Simulation summary

DFT-HSE06 gives La substituting for Sc in ScRh4 in C2/m (1 in 6) (remark: doubtful: it includes the strain energy of another functional's geometry) a substitution energy of 1.7 eV.

HSEsol gives Ca substituting for Sc in LiSc2RuO6 in P21/c (1 in 8) (remark: not the ground state) a calculated gap between filled and empty levels of 0.968 eV, a net spin moment of the cell of 11 μB and a largest spin moment on one atom of 1.778 μB.

r2SCAN+SOC predicts that the Au$_2$HfZn(110) surface in Fm-3m, No. 225 (9.2 Å film) has a surface energy of 1.4 J/m².

PET-OMat-S (machine-learned potential) predicts that the HfMoNiTi(110) surface in P4mm, No. 99 (9.0 Å film) has a surface energy of 1.9 J/m².